At the rev-vdW-DF2 level, IrF on O/Ir(211) at an O precoverage of 11.0 atoms/nm² (1.09 nm² cell) (remark: the layer rearranges into a higher form than its reference, and a lower one may exist; the search may have missed a lower arrangement of the layer) shows a shortest iridium-iridium bond from adsorbate to surface of 2.49 Å and a r(Ir–F) within the adsorbate of 1.87 Å. According to rev-vdW-DF2, Ir(CH₂CHCH)(CO)₃ on the silicon-terminated IrSi(011) surface, Miller index referred to axes b < a < c (remark: some starts fell apart, so it may be short-lived) has a shortest iridium-iridium bond from adsorbate to surface of 2.80 Å, a shortest C-Si distance (adsorbate C, surface Si) of 2.00 Å, a shortest C-Ir distance (adsorbate C, surface Ir) of 1.97 Å, a d_max(Ir-C) within the adsorbate of 2.30 Å, a longest carbon-carbon bond length in the adsorbate of 1.45 Å and a d_max(C-O) within the adsorbate of 1.19 Å.